DFT results

Crystal, Symmetry, Theory, Cell volume per atom [A^3/atom]
CsKAgBiI2Br4, I-4m2, DFT-PBEsol, 37.1
Mn3Ti2NbP6, "P-31m, #162", DFT-PBE, 14.5
Rb2LiInCl6, R-3m, vdW-DF, 29.0
In3GaN3As, P3m1, DFT-PBEsol, 17.0